First-principles data

Task: estimate the ωB97M-V/SMD//B3LYP-D4 result for TS3 for Si–N cleavage in Si(NH<sub>2</sub>)<sub>3</sub>-NHSiF<sub>3</sub> (Si3N4 cluster model) by HF in water (3 further explicit waters, etchant at 1 mol/L, associative path; at this point: Si-O forms and H transfer).
Answer: Wiberg bond index (WBI) for the Si-N bond to the departing group 0.66, intrinsic atomic orbital partial charge on the central silicon atom 1.78 e, leaving-nitrogen IAO charge -1.20 e and bond order (Wiberg) of the nascent Si–O bond 0.11

Task: estimate the ωB97M-V/SMD//B3LYP-D4 result for the second intermediate formed during Si–N scission of Si(NH<sub>2</sub>)<sub>2</sub>F-NHSiH<sub>3</sub> (Si3N4 cluster model) by aqueous HF (2 further explicit waters, etchant at 1 mol/L, associative path; at this point: adduct).
Answer: Wiberg bond index (WBI) for the Si-N bond to the departing group 0.64, intrinsic atomic orbital partial charge on the central silicon atom 1.85 e, leaving-nitrogen IAO charge -1.20 e and new-bond Si–O Wiberg index 0.58